Calculated properties

(101̄0) trigonal ZrNiAuAl surface (P3̄m1), 3.7-Å-thick slab
functional: DFT-HSE06
density of states within about 0.2 eV of the Fermi level: 0.448 states/eV per atom

tetragonal LaRhPdIn₂ (P4/nmm)
functional: r²SCAN+rVV10
density of states within about 0.2 eV of the Fermi level: 0.598 states/eV per atom

TaMoB, (001)-oriented film, ca. 8 Å thick, in the ordered crystal's own setting, outermost Mo sites occupied by Re
functional: DFT-r2SCAN
density of states within about 0.2 eV of the Fermi level: 0.607 states/eV per atom

(112̄0) hexagonal Cu₃Sn surface (P6₃/mmc), 11.0-Å-thick slab
functional: r²SCAN+SOC
density of states within about 0.2 eV of the Fermi level: 0.365 states/eV per atom

(010) orthorhombic TiV₂WN₂ surface (Imm2), 8.4-Å-thick slab
functional: DFT-HSE06
density of states within about 0.2 eV of the Fermi level: 0.460 states/eV per atom

(110) tetragonal NbV₂Mo surface (P4/mmm), 6.5-Å-thick slab
functional: DFT-r2SCAN
density of states within about 0.2 eV of the Fermi level: 1.327 states/eV per atom

Zr3O (R-3c)
functional: DFT-r2SCAN
density of states within about 0.2 eV of the Fermi level: 0.375 states/eV per atom

(100) tetragonal MgLaGa₂Al surface (I4̄m2), 8.6-Å-thick slab
functional: DFT-PBEsol
density of states within about 0.2 eV of the Fermi level: 0.577 states/eV per atom